A Ge substitutional on Ga (site 1 of 2) in InGaAlP3 in Pm, monoclinic (1 out of 4) was studied in HSE06 hybrid DFT (remark: doubtful), where its calculated maximum gap around the Fermi energy equals 1.032 eV, its total spin magnetic moment of the cell equals 0.000 μ_B and its largest atomic spin magnetic moment equals 0.000 μ_B.
Within r2SCAN meta-GGA, the (11-20) surface plane of YCu2As2 in P-3m1, trigonal (d_slab = 8.1 Å) is found to have a density of electronic states g(E) within roughly 0.2 eV on either side of the Fermi level of 0.466 states/eV per atom.
Within r2SCAN meta-GGA, Cd6Te5Se in Cm, monoclinic is found to have a Te–neighbour distance averaged over the 4 closest atoms of 2.833 Å.
The (0001) surface of MnIr2Al4 in R-3m (6.7 Å film) was studied in MVS, where its density of electronic states g(E) within roughly 0.2 eV on either side of the Fermi level equals 0.464 states/eV per atom, its degree of spin polarisation around EF equals -55.38 % and its largest atomic spin magnetic moment equals 3.639 μ_B.